First-principles data

Ba5N2S2 (C2/m) | hybrid DFT (HSE06) | shear sound speed (polycrystalline) 1.775 km/s | Debye characteristic temperature from elastic data 191.0 K
BeZnCd4Te6 (Cm) | DFT (PBEsol) | shear sound speed (polycrystalline) 1.753 km/s | Debye characteristic temperature from elastic data 186.8 K
NiPdSi4 (P4/mmm) | DFT (PBEsol) | shear sound speed (polycrystalline) 2.493 km/s | Debye characteristic temperature from elastic data 344.7 K
YWN3 (Pm) | DFT (PBEsol) | shear sound speed (polycrystalline) 2.468 km/s | Debye characteristic temperature from elastic data 335.9 K
CdHgSeS (Cc) | MACE-MPA-0+D3(BJ) (machine-learned potential) | shear sound speed (polycrystalline) 1.343 km/s | Debye characteristic temperature from elastic data 149.9 K
Tl2SnPbS3 (Cm) | DFT (PBEsol) | shear sound speed (polycrystalline) 1.489 km/s | Debye characteristic temperature from elastic data 165.7 K
Cd4Hg2S3TeSe2 (Cm) | DFT (PBEsol) | shear sound speed (polycrystalline) 1.551 km/s | Debye characteristic temperature from elastic data 172.5 K
Hf2PbGeO8 (Cmm2) | DFT (PBEsol) | shear sound speed (polycrystalline) 3.208 km/s | Debye characteristic temperature from elastic data 465.0 K
Li2TlRhO4 (P2/m) | DFT (PBEsol) | shear sound speed (polycrystalline) 2.167 km/s | Debye characteristic temperature from elastic data 328.4 K
CuAgHgSnS4 (I-4) | DFT (PBEsol) | shear sound speed (polycrystalline) 1.847 km/s | Debye characteristic temperature from elastic data 220.2 K
InAl3As2Sb2 (R3m) | AM05 | shear sound speed (polycrystalline) 2.618 km/s | Debye characteristic temperature from elastic data 287.4 K
Al3P2As (P3m1) | DFT (PBEsol) | shear sound speed (polycrystalline) 3.920 km/s | Debye characteristic temperature from elastic data 469.1 K
K2YBiTe4 (P2/m) | DFT (PBEsol) | shear sound speed (polycrystalline) 1.791 km/s | Debye characteristic temperature from elastic data 180.7 K
Pt4AsP6N (P1) | DFT (PBEsol) | shear sound speed (polycrystalline) 3.253 km/s | Debye characteristic temperature from elastic data 436.1 K
Sr2CdO3 (Immm) | DFT (PBEsol) | shear sound speed (polycrystalline) 2.621 km/s | Debye characteristic temperature from elastic data 346.3 K
W3Ta4Mo5 (Imm2) | EAM (force field) | shear sound speed (polycrystalline) 2.709 km/s | Debye characteristic temperature from elastic data 355.0 K
BaMnSb (P4/nmm) | DFT (r2SCAN) (remark: not the ground state) | shear sound speed (polycrystalline) 1.859 km/s | Debye characteristic temperature from elastic data 198.1 K
Li2Ga2SeTe3 (C2) | DFT (PBEsol) | shear sound speed (polycrystalline) 1.724 km/s | Debye characteristic temperature from elastic data 189.9 K
FrCdICl2 (P4/mmm) | DFT (PBEsol) | shear sound speed (polycrystalline) 1.595 km/s | Debye characteristic temperature from elastic data 165.8 K
PbGeSi2O8 (Immm) | DFT (PBEsol) | shear sound speed (polycrystalline) 4.057 km/s | Debye characteristic temperature from elastic data 631.6 K
Sn3Ge3S3TeSe2 (Cm) | DFT (PBEsol) | shear sound speed (polycrystalline) 2.207 km/s | Debye characteristic temperature from elastic data 254.3 K
HfTi2Ru3Al6 (Imm2) | DFT (PBEsol) | shear sound speed (polycrystalline) 2.677 km/s | Debye characteristic temperature from elastic data 367.3 K
Ni5Pt3Al2 (Pm) | PET-OMat-S (machine-learned potential) | shear sound speed (polycrystalline) 2.288 km/s | Debye characteristic temperature from elastic data 327.5 K
CdZn3S3Se (Pmm2) | DFT (PBEsol) | shear sound speed (polycrystalline) 2.402 km/s | Debye characteristic temperature from elastic data 289.1 K